a-InGaZnO (In:Ga:Zn = 5:1:6), O atom (bonded to 3 In at 2.06 to 2.11 Å), defect-free quenched configuration #6 by DFT (r2SCAN) (remark: such values missed their lab check; a learned potential made the glass) → ¹⁷O QCC (C_Q) 4.90 MHz, quadrupole asymmetry parameter η 0.66
saturated AlN(10-10) with one Al–OH bond per topmost Al and one N–H bond per topmost N, band of the bend of OH bonded to Al (mixed with the Al-O stretch of OH bonded to Al; the higher in wavenumber of 2 such; one mode per cell) at the reacting site after the step O-H* + MoO2Cl2 → O-MoO2Cl* + HCl, lateral cell size 0.9 nm² by DFT (PBEsol) (remark: the product may have lower forms) → harmonic frequency ω 793 1/cm
Ru (space group P6_3/mmc), interstitial N paired with F sitting off-centre in the Ru vacancy, 4.24 Å pair in a 96-site cell, first shells of 5 Ru for F and 5 Ru for N, 1 host atom common to both by PBEsol on rescaled r2SCAN geometries (remark: not checked against measurements; may include binding to the vacancy beside F; the interaction reaches far, so further shells and periodic images may matter) → binding energy of the complex (positive if association is favoured) 0.304 eV
V(SO4)(H2O)5⁺ (aq), octahedral, triplet, ligand bound by 1 sulfuryl O; ligand, in any protonation state: sulfate by B3LYP-D4/C-PCM with no outer waters → maximum harmonic frequency ω_max 3808 1/cm